Cs3S4V in No. 62 by HSE06 hybrid DFT => calculated least direct gap 2.88 eV
CLi4N2S in No. 123 by r2SCAN+rVV10 => calculated band gap 3.01 eV
BaZnO2 (barium zincate) in No. 152 by DFT (PBE) => electron mass in the lightest direction 0.36 mₑ, electron mass in the heaviest direction 0.40 mₑ, density-of-states mass of the electrons 0.38 mₑ, electrons' distance to the next band at their edge 1.94 eV, electrons' least distance to the next band, among the states near their edge 1.78 eV, hole mass in the lightest direction 5.33 mₑ
Cs3S4Ta in No. 217 by r2SCAN+rVV10 => calculated band gap 3.06 eV
AuCl2I in No. 152 by r2SCAN+D4 => calculated band gap 0.95 eV
CoPV in No. 62 by DFT (PBEsol) => volume 11.1 Å³ per atom
Al2LiNaTe4 in No. 82 by HSE06 hybrid DFT => calculated least direct gap 3.22 eV
ScAg2 in I4/mmm by r2SCAN meta-GGA => density 7.78 g/cm³, energy above competing phases -55 meV/atom, states at Fermi level 0.37 per eV per atom
FNbO3Rb2 in No. 107 by HSE06 hybrid DFT => calculated band gap 2.98 eV
LiMgSn in F-43m by r2SCAN meta-GGA => net magnetic moment 0.00 μB per atom
NbNdO6Ti in No. 14 by r2SCAN, harmonic => lowest optical phonon at Γ (negative if imaginary) by r2SCAN 46 cm⁻¹, highest phonon at Γ without the LO shift by r2SCAN 859 cm⁻¹, lowest phonon among the waves that double the cell (negative if imaginary) by r2SCAN 42 cm⁻¹, most imaginary phonon (negative, or 0 if there is none) by r2SCAN 0 cm⁻¹, top of the phonon spectrum by r2SCAN 859 cm⁻¹, mean phonon frequency by r2SCAN 364 cm⁻¹
CuHLaSi in No. 156 by r2SCAN+rVV10 => formation energy -0.59 eV per atom